Ti on Al's site next to interstitial H in wurtzite AlN [P63mc] (charge -2, spin 1, about Cs symmetry, nucleus: Al with 4 N at 1.85 to 1.90 Å, 3.13 Å from the atom with the most spin) was studied in HSE (remark: the isotropic part lacks core polarization), where its smallest-magnitude principal component of A(²⁷Al) equals 6.69 MHz, its intermediate-magnitude principal value of the ²⁷Al hyperfine tensor equals 7.36 MHz and its ²⁷Al principal hyperfine constant Aii (largest in magnitude) equals 8.14 MHz.